DFT results

## ZrSnS2Se2 (No. 6), two-dimensional (2D) nanosheet, 3-layer-thick film
DFT-HSE06 results
remark: doubtful
ionisation energy: 6.46 eV

## SnSiO4 (No. 31)
DFT-PBE results
unit-cell parameter a: 2.986 Å
unit-cell parameter b: 9.184 Å
unit-cell edge length c: 4.473 Å
calculated density: 5.707 g/cm3
average nearest-neighbor distance ⟨d_NN⟩: 1.874 Å
separation of the closest pair of atoms: 1.785 Å